Computed values

* Zr3Ti3Ge2P in P-62m: GGA-PBEsol E_form -1.0 eV/atom
* NiAs-type CuSn, Si_Sn, 1 in 16: DFT-LDA (remark: doubtful: it includes the strain energy of another functional's geometry) substitution energy 0.5 eV
* yttrium hafnium nitride (YHf5N6) in C2/m: GGA-PBEsol compression modulus 264 GPa
* Al3GaAs2Sb2 in P3m1, (11-20) slab, 4.2 Å film: HSE VBM depth below vacuum 5.9 eV
* scandium chromium oxide (ScCrO4) in I41/amd, Cr-site vanadium, 1 in 6: N12 average DOS within approximately ±0.4 eV of the Fermi level 0.336 states/eV per atom, spin polarization P close to the Fermi level 90.77 %, total spin moment per cell 4.991 Bohr magnetons, maximum spin magnetic moment on a single atom 0.878 Bohr magnetons
* BaLa2Pt intermetallic in R-3m, (11-20) slab, 4.2 Å film: optB88-vdW average DOS within approximately ±0.2 eV of the Fermi level 1.365 states/eV per atom
* SrAs3 in C2/m, Ge substituting for As (6-fold site), 8.33% Ge: r²SCAN+SOC average DOS within approximately ±0.4 eV of the Fermi level 0.146 states/eV per atom
* HfTa2Nb2 intermetallic in R-3m, (10-11) slab, 11.7 Å film: GGA-PBEsol vacuum work function 3.8 eV
* MgTi2Rh3 in P4/mmm, neutral Rh vacancy (next to 4 Mg, 6 Rh and 4 Ti), 24-atom cell, from the pure elements: SG4 formation energy 2.4 eV
* Bi2MnMgS4Br2 in C2/m: r²SCAN (remark: not the ground state) maximum spin magnetic moment on a single atom 4.474 Bohr magnetons
* ordered Rb0.5Li0.5Cl in P4/nmm, Li_i⁰, 32-atom cell, from the pure elements: HSE (remark: doubtful: it includes the strain energy of another functional's geometry) formation energy 2.1 eV
* silver indium selenide in R-3m, Ni_Ag, 1 in 7: SCAN+rVV10 (remark: doubtful: the moment doesn't fit the electron count, so bands are partly filled on this k-mesh) total spin moment per cell 2.037 Bohr magnetons, maximum spin magnetic moment on a single atom 1.436 Bohr magnetons
* Zr4NS, slab model of the (110) surface, about 8 Å thick ({100} on the underlying tetragonal axes), with Se for the outermost S: HSE computed band-gap energy 0.0 eV
* Ta3Ir intermetallic in Pm-3n, Mn_Ta, 1 in 24: r²SCAN (remark: doubtful) substitution energy 0.8 eV
* HfIr3B4 in P63/m, neutral Hf-on-Ir antisite, 32-atom cell: r²SCAN average outward displacement of the defect's nearest neighbors 0.057 Å, maximum host-atom displacement 0.265 Å
* 6R-CaSi2 in R-3m, neutral Si vacancy (site 1 of 2), 24-atom cell: revTPSS (remark: doubtful) average DOS within approximately ±0.4 eV of the Fermi level 0.238 states/eV per atom
* calcium zirconate, slab model of the (010) surface, about 10 Å thick (on the ordered crystal's own axes): mBEEF electron affinity χ 1.5 eV
* high-pressure hexagonal lithium carbonate, O_i⁰, 36-atom cell, from the pure elements: DFT-LDA (remark: doubtful: it includes the strain energy of another functional's geometry) formation energy 1.9 eV
* FeB-type hafnium monosilicide: rev-vdW-DF2 average DOS within approximately ±0.2 eV of the Fermi level 0.214 states/eV per atom
* IrGaAl4 intermetallic in I41/amd, (010) slab, 6.3 Å film: HSE (remark: doubtful: it includes the strain energy of another functional's geometry) E_surf 1.4 J m-2
* scandium manganese sulfide (Sc2MnS4) in C2/m, Cl_S (4-fold site), 1 in 16: HSE computed largest gap near EF 1.772 eV, computed E_LUMO − E_HOMO 0.000 eV
* 2H-BaNiO3 in P63/mmc, (11-20) surface, 5.6 Å film: HSE nearest-neighbor distance averaged over all atoms 1.987 Å, film thickness measured between the outermost atomic centers 4.705 Å, smallest interatomic separation 1.808 Å
* GaInNSb in Pmn21, (100) slab, 5.7 Å film: r²SCAN electron affinity χ 4.3 eV
* Nb8V intermetallic in I4/mmm, W_Nb (14-fold site), 12.5% W: GGA-PBEsol average DOS within approximately ±0.4 eV of the Fermi level 1.266 states/eV per atom